Computed values

formula, space group, system, functional, remark, result, expt.
Sn₃PtS₄Se₄, Pm, -, r²SCAN+D3(BJ), -, a 6.415 Å; b-axis lattice constant 3.715 Å; unit cell dimension c 11.95 Å, -
Cs2NiCl5, I4mm, -, DD-r²SCANH, -, maximum atom-resolved spin moment 1.241 μ_B, -
Mg₃ZnAl, C2/m, "(1 0 0) surface, t_film = 10.4 Å", HSE06, -, workfunction 3.40 eV, -
Hf3TiMo4N4, I4mm, -, HSE06, -, "density of states within about 0.4 eV of the Fermi energy 0.337 states/eV per atom; E_mix (ref. HfMoN and TiMoN, both P4/nmm) 18.41 meV atom⁻¹", -
Sc3Pt2Ga3, P-62m, -, HSE06, doubtful: it includes the strain energy of another functional's geometry, ΔEf -1.01 eV/atom, -
CaPdBi, F4̄3m, "(1 1 0) surface, t_film = 4.7 Å", r²SCAN, -, calculated band gap 0.00 eV, -
AgAl3, P4/nmm, "(100) surface, 12.9 Å film", r²SCAN+SOC, doubtful, density of states within about 0.2 eV of the Fermi energy 0.346 states/eV per atom, -
KRbAsOF₅, Imm2, -, PBEsol, -, bulk modulus B 19 GPa, -
Zr₅Sb₃As, P6₃/mcm, "P_Sb center, substituted fraction x = 1/12", r²SCAN+SOC, -, density of states within about 0.4 eV of the Fermi energy 0.521 states/eV per atom, -
TiSn₃S₆Se₂, P3m1, "neutral Liᵢ center, 36-atom supercell, referenced to the pure elements", HSE06+D3(BJ), doubtful: it includes the strain energy of another functional's geometry, formation energy E_f -2.06 eV, -
La6CoZn2, P-62m, -, PBEsol, -, density of states within about 0.4 eV of the Fermi energy 1.181 states/eV per atom, -
NbWS₃Se, P3m1, -, BEEF-vdW, -, density of states within about 0.4 eV of the Fermi energy 0.387 states/eV per atom, -
CoTeMoO₆, P2₁2₁2, "2D form, 2-layer slab", r²SCAN, not the ground state, net spin moment 0.33 μB/atom, -
FeB, Pnma, "(0 0 1) surface, t_film = 7.9 Å", WC, -, calculated band gap 0.00 eV, "bulk FeB (Pnma): band gap = 0 eV (a metal, no gap)"
Cs₂InF₅, P4/mmm, -, GW (G₀W₀@r²SCAN), -, calculated max. energy gap near EF 8.760 eV; calculated gap between the highest occupied and lowest unoccupied levels 8.760 eV, -
Nb₃MoRu₂, P4/mmm, "neutral Nb_Ru center, 24-atom supercell, referenced to the pure elements", r²SCAN, -, formation energy E_f -0.18 eV, -
V₂GaC, P6₃/mmc, "Mn_V center, substituted fraction x = 1/16", r²SCAN, -, density of states within about 0.4 eV of the Fermi energy 0.541 states/eV per atom; DOS spin polarization near EF -2.83 %; cell spin magnetic moment 2.07 μ_B; maximum atom-resolved spin moment 2.793 μ_B, -
Sr₄HgPb₂, R3̄m, "K_Sr center (7-fold site), substituted fraction x = 1/16", MACE-MPA-0 (machine-learned potential), -, substitution energy 0.85 eV, -
Zn₆STe₅, Pm, "Cu_Zn center (site 5 of 6), substituted fraction x = 1/12", HSE06, doubtful: it includes the strain energy of another functional's geometry, substitution energy 1.38 eV, -
GeBiTe3, P-31m, "sheet, 4 layers", LDA, -, ionization energy 5.16 eV, -
Ta₈Pt, Fmmm, "(0 0 1) surface, t_film = 13.6 Å", r²SCAN, -, workfunction 4.77 eV, -
Ta₂NiAl₃, P6₃/mmc, -, r²SCAN, -, density of states within about 0.4 eV of the Fermi energy 0.415 states/eV per atom, -
Na₂MnSiO₄, Pc, "neutral V_O center (site 2 of 4), 32-atom supercell, referenced to the pure elements", PBEsol, -, formation energy E_f 5.29 eV, -
LuScS₂Br₂, Pmm2, "2D form, 2-layer slab", rVV10, doubtful, electron effective mass 1.30 m₀, -
Ta8Zn, I4/mmm, "(100) surface, 9.6 Å film", HSE06, -, calculated band gap 0.00 eV, -
Mg₂CrRh₅B₂, P4/mbm, "Ga_B center, substituted fraction x = 1/8", MACE-MPA-0 (machine-learned potential), not the ground state, substitution energy 1.23 eV, -
ZrSnSe₄, P2₁/m, "2D form, 2-layer slab", r²SCAN+rVV10, -, directional harmonic mean hole mass ⟨1/mh*⟩⁻¹ 0.297 m₀, -
ordered Mo₀.₅W₀.₅Ni₄, P2/m, -, r²SCAN, -, ΔEf 0.19 eV/atom, -
tetragonal SrHfO3, I4/mcm, "Au substituting for Hf, 1 in 8", r²SCAN, doubtful, substitution energy 12.42 eV, -
ordered Sn₀.₃₁₂₅Ge₀.₆₈₇₅, P1, -, BEEF-vdW, -, density of states within about 0.4 eV of the Fermi energy 0.095 states/eV per atom, -
ordered Hf₀.₂Zr₀.₇Ti₀.₁Zn, I4mm, -, HSE06, doubtful: it includes the strain energy of another functional's geometry, ΔEf -0.26 eV/atom, -
NiSi₂P₃, Imm2, "(1 0 0) surface, t_film = 5.2 Å", WC, -, surface formation energy 1.09 J m⁻², -